Simulation summary

hexagonal ordered ScGa₀.₅Al₀.₅O₃ in P-6m2, hexagonal (under uniaxial strain of +0.8% in the [0001] direction) was studied in GGA-PBE, where its average electron effective mass equals 0.56 m_e.
Within GGA-PBE, cubic TiMo in Pm-3m, cubic is found to have a density of states N(E) averaged over approximately E_F ± 0.2 eV of 1.783 states/eV per atom, an average Fermi velocity of 4.082 10⁵ m/s, an isotropically averaged Drude plasma energy of 8.314 eV and a direction-averaged resistivity scaling figure of merit (ρ_0λ) of 3.721 10⁻¹⁶ Ω m².
trigonal InAl₂NP₂ in P3m1, trigonal was studied in MS2, where its calculated bandgap equals 0.0 eV.
Within BLYP, YAu2Si2 in I4/mmm (remark: doubtful: it includes the strain energy of another functional's geometry) is found to have a formation energy per atom of -0.4 eV per atom.
Within r²SCAN, orthorhombic Sc₂InN₃ in Immm, orthorhombic (remark: doubtful) is found to have a m_h* (harmonic average over directions) of 0.592 m_e.
BaPbS2 in R-3m (-1% uniaxial strain along [11-20]) was studied in GGA-PBEsol, where its cell volume per atom equals 29 A^3/atom.
orthorhombic Pt₂NiAg₂Cu₇ in Pmm2, orthorhombic was studied in SevenNet-l3i5 (machine-learned potential) (remark: without LO-TO splitting), where its maximum zone-center phonon frequency (no LO-TO splitting) equals 236 cm^-1.
Within rigid-ion Morse (force field), tetragonal ordered Ba₀.₅Sr₀.₅TiO₃ in P4/mmm, tetragonal (under uniaxial strain of -0.75% in the [001] direction) is found to have a cell volume per atom of 12 A^3/atom.
monoclinic Ta₅NbN₃ in Cm, monoclinic (-1% equibiaxial strain in (001)) was studied in r²SCAN, where its a equals 5.237 angstrom, its b-axis lattice constant equals 9.099 angstrom, its lattice parameter c equals 4.990 angstrom, its D_calc equals 14.52 g/cm³, its mean nearest-neighbour distance equals 2.143 angstrom and its shortest Ta–neighbor distance in the first coordination shell equals 2.137 angstrom.
NbSi5C6 in P3m1 was studied in RPBE, where its density of states N(E) averaged over approximately E_F ± 0.4 eV equals 0.199 states/eV per atom.
RuO4 in C2/c was studied in r²SCAN+rVV10 (remark: doubtful), where its m_h* (harmonic average over directions) equals 2.372 m_e.
Within GGA-PBE, InB3Sb4 in R3m is found to have a formation energy per atom of 0.4 eV per atom.
Within GGA-PBEsol, mu-phase Ta₇Fe₆ is found to have a density of states N(E) averaged over approximately E_F ± 0.4 eV of 1.067 states/eV per atom, a spin polarization around the Fermi energy of -12.27 % and a largest on-site spin moment of 1.211 μB.
Within GGA-PBE, TiCo3O6 in R3 is found to have a cell volume per atom of 9 A^3/atom.
monoclinic Ti₅MoN₆ in C2/m, monoclinic (-3.6% [001] uniaxial strain, lateral dimensions fixed) was studied in SCAN, where its density of states N(E) averaged over approximately E_F ± 0.4 eV equals 0.407 states/eV per atom.
Within GGA-PBEsol, SnGe in R-3m (+1.5% biaxial strain in the (0001) plane) is found to have a cell volume per atom of 29 A^3/atom.